bond-switch-generated a-SiO2 of normal density, one HCl molecule, most stable location in one simulation box, center-to-nearest-atom distance in undisturbed glass: 3.26 Å, shortest contact: H···O 2.01 Å; r²SCAN+rVV10 (remark: not checked against measurements; the glass is a bond-switching model); energy of solution from the gas phase (negative if energetically favourable) -0.46 eV; zero-point energy correction to the solution energy 0.05 eV
TiSi (Pnma, No. 62), Os_i center; RPBE on r²SCAN geometries (remark: not checked against measurements); heat of solution of Os from bulk osmium 3.96 eV